Within RPBE, Al2Cu3Ca(110) [Cmmm] (remark: on the CaAl side of (110), next to Al and Ca) is found to have a barrier to splitting gaseous N2 in RPBE of 0.56 eV, a barrier to splitting adsorbed N2 in RPBE of 0.69 eV and a transition-state energy for splitting N2 in RPBE of 0.56 eV.